At the r2SCAN ΔSCF on r2SCAN+rVV10 geometries level, a surface Ru atom (bonded to H, 6 Al and 4 Ru, and to 2 C of the adsorbate; 0.2 Å above the adsorbate-free surface's top heavy atom) beside intact adsorbed acetylacetone (enol) on clean RuAl(110) surface (coverage 1.00 per nm²) (remark: its lab check passed, but had no case like this; its calibration, in a metal, may not carry over) shows a core-level Ru 3d5/2 binding energy (from the Fermi level, calibrated to one measured line) of 278.91 eV.
According to HSE06 on r2SCAN geometries, a Ga atom (bonded to 5 O; 3.37 Å from the defect) at an O vacancy holding two H (charge +2; as one H on metal and a hydroxyl; the missing O was bonded to 3 In and 1 Zn; nearest metals In at 2.0 Å, In at 2.3 Å, In at 2.4 Å, Zn at 2.4 Å and Zn at 3.0 Å) in non-crystalline InGaZnO4 (remark: such values missed their lab check; a learned potential made the glass) has a quadrupole coupling C_Q of ⁷¹Ga of -23.3 MHz.
At the transition-state theory on ωB97M-V//r2SCAN+rVV10 level, the reaction [C2F3O2]* + Ru(EtCp)2 → EtCp* + [C2F3O2]Ru(EtCp) (Ru(EtCp)2 = bis(ethylcyclopentadienyl)ruthenium) at a full inhibitor layer of CF3COOH (bound by CF3COOH + NH2* → C2O2F3* + NH3; 3.4 per nm²) on a-Si3N4 with an areal density of 4.3 per nm² for NH2 and 4.3 per nm² for NH (1.16 nm² cell, gas at 10 Pa) (remark: not checked against measurements; a structure isn't fully relaxed; from a constrained structure, not a true saddle; its edge-sharing tetrahedra may be unusually reactive; one patch of a glass that a learned potential made; other bonds change too; the slab has a lower form; with estimated vibrations) shows a log10 of the rate constant of the reaction from the adsorbed state in s⁻¹ (250 °C) of -50.1.
At the HSE06 ΔSCF level, an O atom (bonded to 2 Si at 1.66 Å with an angle of 155°; 1.8 Å from the defect's centre; at the interface) at a Si vacancy (charge +1; spin moment 1 μB; 0.6 Å into the Si from the interface) in a stack of Si(001)–SiO2 interface model 3 (remark: atoms' shifts narrowly missed their lab check; one small model of the interface; the mean of any spin-split line; includes a wider rearrangement of the stack; atoms move off their sites; not converged with the cell's size) shows a core-level O 1s binding-energy shift (relative to the same atom without the defect) of 0.54 eV.
At the ωB97X-D3(BJ) level, the gas-phase reaction Si(CH3)3(NHSi(CH3)3) + SiF(OH)(OSiH3)2 → Si(CH3)3(OSiF(OSiH3)2) + Si(CH3)3(NH2) (second reactant: a molecular model of a silanol beside a fluoride; surface modeled: silica) shows a reaction entropy at 298 K and 1 bar of -9.6 J/(mol K) and a zero-point contribution to the reaction enthalpy of 1.9 kJ/mol.
At the ωB97M-V/C-PCM//B3LYP-D4 level, the aqueous cleavage of the In-O bond of In(OH)2(H2O)-OZn(OH)(H2O)2 (a cluster model of an oxide of In, Ga, Zn or Sn, such as IGZO or ITO) by H3PO4 (3 further explicit waters, etchant at 1 mol/L, an alternative to the lowest path found, a path on which the metal first binds the new group) (remark: this method missed its lab check; the vibrations don't confirm a saddle; the metal has fewer neighbors than in many solids, so may react far more easily than its film; the metal may hold too few waters; ωB97M-V's barriers on metals are below measured ones; forms with a further bridge, which can be much lower, were left out) shows a Gibbs energy barrier at 25 °C (largest rise from the reactants or any minimum reached first) of 39.0 kJ/mol.
At the transition-state theory on r2SCAN+rVV10 level, MoOCl4 adsorbed on a full inhibitor layer of acetic acid (bound by AcOH + OH* → C2H3O2* + H2O; 3.4 per nm²) on a-SiO2 with an OH site density of 4.1 sites/nm² (1.45 nm² cell) (remark: not checked against measurements; one patch of a glass that a learned potential made; the slab has a lower form; with estimated vibrations) shows a Arrhenius activation energy of molecular desorption (400 °C) of 1.05 eV, a log10 of the prefactor of molecular desorption in s⁻¹ (400 °C) of 18.1, a log10 of the rate constant of molecular desorption in s⁻¹ (250 °C) of 7.9, a log10 of the rate constant of molecular desorption in s⁻¹ (400 °C) of 10.2 and a log10 of the rate constant of molecular desorption in s⁻¹ (550 °C) of 11.6.
According to PBEsol + Boltzmann transport with a constant mean free path, orthorhombic Lu3Ir2Ge3 [Cmcm] (r2SCAN structure, axes a < b < c) (remark: not checked against measurements) has a transverse orbital magnetoresistance Δρ/ρ (averaged over three axes, with field times mean free path at 100 T nm) of 1.4 %, a transverse orbital magnetoresistance Δρ/ρ (averaged over three axes, with field times mean free path at 1000 T nm) of 39 %, a longitudinal orbital magnetoresistance Δρ/ρ (averaged over three axes, with field times mean free path at 100 T nm) of 0.49 % and a longitudinal orbital magnetoresistance Δρ/ρ (averaged over three axes, with field times mean free path at 1000 T nm) of 9.0 %.
At the r2SCAN ΔSCF on r2SCAN+rVV10 geometries level, a Mo atom (in Cl2Mo; bonded to 2 Cl, and to 4 W of the surface) of reacted MoOCl4 (split into Cl2Mo (on W), O (on W) and 2 × Cl (on W)) on bare W(110) surface (coverage 0.88 per nm²) (remark: not checked against measurements; other products may be lower; less sure for a transition metal in a compound) shows a core-level Mo 3d5/2 binding-energy shift (relative to Mo bonded to O and 4 Cl in gaseous MoOCl4, after adding the adsorbate-free surface's work function) of -7.66 eV, an initial-state part of the Mo 3d5/2 shift (relative to Mo bonded to O and 4 Cl in gaseous MoOCl4, after adding the adsorbate-free surface's work function) of -4.25 eV and a final-state (screening) part of the Mo 3d5/2 shift (relative to Mo bonded to O and 4 Cl in gaseous MoOCl4, after adding the adsorbate-free surface's work function) of -3.41 eV.
At the HISS level, an O vacancy near the interface of amorphous Al2O3 on amorphous InGaZnO4 (1.2 Å into the amorphous Al2O3 from interface 1, at a site bonded to 2 Al + 1 Ga) (remark: one site in one model; a metastable level in HSE06; includes a wider rearrangement of the stack; not converged with the cell's size; the same calculation in HSE06 missed its lab check) shows a transition level above valence band of amorphous InGaZnO4 (+1/0) of 2.94 eV.
According to ωB97M-V/C-PCM//B3LYP-D4, the aqueous cleavage of the Ge-Cl bond of Ge(OH)3-Cl by HF (3 further explicit waters, etchant at 1 mol/L, associative path) (remark: this method missed its lab check) has a Gibbs energy barrier at 25 °C (largest rise from the reactants or any minimum reached first) of 35.6 kJ/mol and a log10 of the Eyring rate per bond in s⁻¹ (25 °C, 1 mol/L of etchant) of 6.5.
At the r2SCAN + transition-state theory with r2SCAN vibrations level, a single Si vacancy on RhSi(100) (B20 structure, Rh/Si termination) (ideal cut, lowest-energy termination) (remark: this method missed its lab check on pure metals' adatoms) shows a log10 of the defect's own diffusion coefficient in cm²/s at 300 °C (along the slower of two perpendicular surface axes) of -16.1, a log10 of the surface mass-transport diffusivity δD in cm³/s at 100 °C (along the slower of two perpendicular surface axes, stoichiometric crystal) of -40.9, a log10 of the surface mass-transport diffusivity δD in cm³/s at 300 °C (along the slower of two perpendicular surface axes, stoichiometric crystal) of -30.1 and a log10 of the surface mass-transport diffusivity δD in cm³/s at 400 °C (along the slower of two perpendicular surface axes, stoichiometric crystal) of -27.1.
According to r2SCAN+rVV10, O-deficient, Zn-doped monoclinic ZrO2 (P21/c), 3.12% of cation sites holding Zn and 1.56% of O sites empty for charge neutrality (clamped to the polar phase's (001) plane at 0% biaxial strain, in its own lowest orientation, one quasi-random Zr31ZnO63 cell) has an effective coordination number of Zn of 5.5, a mean bond length of Zn of 2.121 Å, an effective coordination number of Zr of 6.6, a mean bond length of Zr of 2.137 Å, an effective coordination number of O of 3.4 and a mean bond length of O of 2.137 Å.
At the r2SCAN meta-GGA level, silicon replacing hafnium in monoclinic HfO2 [P21/c] (net spin 1 μB at charge +1 and 0 μB at charge 0) (remark: the host also self-traps holes; from an extrapolated curve; such barriers missed their lab check, and real ones can be far lower) shows a classical capture barrier from the configuration-coordinate curves (hole capture at charge 0) of 0.19 eV and a Marcus capture barrier (hole capture at charge 0) of 0.23 eV.
According to HSE06 hybrid DFT, interstitial P in Dy2O3 [Ia-3] (remark: a lower state may be missing; an unsure finite-size correction; the host's gap may be too narrow; this method missed its lab check; 4f levels left out) has a transition level above valence band (+5/+3) of 2.07 eV and a transition level below conduction band (+5/+3) of 3.40 eV.
At the ωB97M-V//ωB97X-D3(BJ) level, the gas-phase dissociation IrOBr4⁻ → IrOBr3 + Br⁻ (remark: not checked against measurements) shows a dissociation energy at 0 K of 2.13 eV.
According to rev-vdW-DF2, the decomposition of adsorbed Ta((CH3)3CNH)(NH) to adsorbed Ta(NH) and (CH3)3CNH on the nitrogen-terminated (10-11) surface of ε-TaN has a Ta-N distance in the transition state (breaking bond) of 3.08 Å, a magnitude of the transition state's imaginary frequency (rigid slab) of 119 cm-1, a net Bader charge on the adsorbate in the transition state of -0.69 e and a zero-point correction to the forward barrier of -0.03 eV.
According to RPBE on rescaled r2SCAN geometries, a freestanding 1.17-nm-thick (001)-oriented thin film of tetragonal MoSi2 [I4/mmm] (9 atomic layers, both faces Si-terminated and cut 1.29 Å above the next Mo layer, with 9.7 F atoms/nm² adsorbed in an ordered layer on the top face, 300 K, current along [010]) (remark: not checked against measurements) has a ballistic conductance per width of 5.43 G₀/nm, a ballistic conductance per cross-sectional area of 0.356 ×10¹⁵ S/m², a ratio to the bulk's ballistic conductance per area of 3.19, a ratio to the bulk's conductivity (at the same constant relaxation time) of 2.31 and a ratio to the clean film's ballistic conductance (along the same crystal direction) of 1.50.
At the r2SCAN meta-GGA level, interstitial F next to interstitial F in diamond-cubic Ge [Fd-3m] (at the measured lattice, charge 0, atom: F with 2 Ge at 1.94 to 2.15 Å and 1 F at 2.31 Å, part of the defect) shows a Bader charge of F (ground state) of -0.77 e.
According to r2SCAN meta-GGA, S on O's site in monoclinic ZrO2 [P21/c] (on the O site with 3 Zr neighbours at a mean 2.09 Å, net spin 1 μB at charge +5 and 0 μB at charge +4, in a metastable form at charge +4) (remark: it has rearranged away from the named sites; one charge is never the lowest (negative U); an unsure charge correction; one charge would lose its carrier to a band; the host also self-traps holes; such energies were too low in their lab check) has a vertical photoionization energy (hole release from charge +5) of 1.01 eV.
At the PBE0-D3(BJ)/SMD//B3LYP-D4 with no outer waters level, the aqueous conversion of [Zn(HCO3)(OH)(H2O)3] (trigonal bipyramidal, singlet, ligand bound by 1 O, protonated at O) to [Zn(CO3)(H2O)3] (trigonal bipyramidal, singlet, ligand bound by 2 O) (balanced by liquid water; ligand, in any protonation state: carbonate) (remark: not checked against measurements) shows a standard Gibbs energy change at 25 °C of 1.7 kJ/mol.
At the r2SCAN+rVV10 level, a single Cu adatom on Ru(0001) under 1.5% of biaxial compression shows a distance to the nearest Ru atom (at its lowest site) of 2.50 Å, a height above the clean surface's outermost atom (at its lowest site) of 1.95 Å, a Bader charge (at its lowest site) of 0.09 e and a magnitude of its Hirshfeld spin moment (at its lowest site) of 0.00 μB.
According to HSE06 on r2SCAN geometries, an O atom (bonded to 3 In and 1 Zn; 3.46 Å from the defect) at interstitial H (charge -1; as H on metal; nearest metals Ga at 1.8 Å, In at 1.8 Å, Zn at 2.9 Å, In at 3.0 Å and In at 3.3 Å) in amorphous phase of In-Ga-Zn-O with 3:1:2 cation stoichiometry (remark: such values missed their lab check; a learned potential made the glass; usually not the lowest form at this charge) has a quadrupole coupling C_Q of ¹⁷O of 3.52 MHz.
At the RPBE on rescaled r2SCAN geometries level, one H atom captured by the Ru monovacancy in cubic RuSi [Pm-3m] (H next to 1 Ru and 4 Si, including the vacancy's formation, H taken from H2 gas, removed Ru referred to the pure element) (remark: not checked against measurements) shows a solution energy (without zero-point energy) of 2.83 eV and a solution energy (with zero-point energy from r2SCAN) of 2.89 eV.
According to r2SCAN-D4/SMD//B3LYP-D4, the aqueous cleavage of the Si-C bond of SiF3-CH3 (a cluster model of a low-k organosilicate) by HF with H3O⁺ (3 further explicit waters, etchant at 1 mol/L, its parts already together, associative path) (remark: this method missed its lab check; the change with temperature is unreliable) has a log10 of the Eyring rate per bond in s⁻¹ (80 °C, 1 mol/L of preassociated etchant) of -9.2.
At the PW6B95-D3(BJ)//ωB97X-D3(BJ) (ωB97X-V for some structures) level, the gas-phase addition MoO2(acac)2 + H2 → Mo(acac)2(OH)2 (acac: acetylacetonate) (remark: not checked against measurements) shows a reaction enthalpy at 298 K of -37.1 kJ/mol.
At the ωB97M(2)//PBE0-D3(BJ) level, the gas-phase reaction BH2(NEtMe) → BH3 + MeN=CHMe (remark: not checked against measurements) shows a reaction enthalpy at 298 K of 240.2 kJ/mol.
At the r2SCAN+rVV10 level, t-phase ZrO2 (space group P42/nmc) with 9.38 cation% Si (stress-free, one quasi-random Zr29Si3O64 cell) (remark: not checked against measurements) shows a shortest edge of the pseudocubic cell of 5.043 Å, a middle edge of the pseudocubic cell of 5.049 Å and a longest edge of the pseudocubic cell of 5.240 Å.
According to r2SCAN meta-GGA, Ru on Ir's site in fcc Ir [Fm-3m] (remark: the same calculation in PBEsol missed its lab check) has an isotropic principal value of the elastic dipole (positive if it expands the crystal) of -1.7 eV.
According to r2SCAN+rVV10, the band of the bend of OH bonded to two Al (mixed with the Al-O stretch of OH bonded to two Al; the 5th highest in wavenumber of 5 such; 2 modes per cell) at the reacting site after the step O-H* + MoCl5 → O-MoCl4* + HCl on hydroxylated α-Al2O3(0001), with 15.3 bridging OH per nm² (1.4 nm² cell) (remark: not checked against measurements; the product may have lower forms; less sure, as it couples to atoms that were held) has an infrared intensity (per cell, field normal to the surface) of 22 km/mol.
At the r2SCAN meta-GGA level, polar orthorhombic (Pca21) ZrO2 with Er on 6.25% of the cation sites and compensating vacancies on 1.56% of the O sites ((001) film at +2% biaxial strain, one quasi-random Zr30Er2O63 cell) (remark: not checked against measurements) shows a mean static permittivity (at fixed strain) of 28.6, a static permittivity normal to the film (at fixed strain) of 31.0, a mean optical permittivity of 4.93, a static permittivity along the long axis a (at fixed strain) of 22.5, a static permittivity along b (at fixed strain) of 32.4 and a static permittivity along the polar axis c (at fixed strain) of 31.0.
According to scalar-relativistic r2SCAN, an isolated neutral Fe–Ga atom pair (lowest electronic state found, the interaction energy over the bare nuclei's repulsion) (remark: not checked against measurements) has a screening function (0.25 Å apart) of 0.183, a screening function (0.3 Å apart) of 0.143, a screening function (0.35 Å apart) of 0.114, a screening function (0.4 Å apart) of 0.0893, a screening function (0.45 Å apart) of 0.0690 and a screening function (0.5 Å apart) of 0.0541.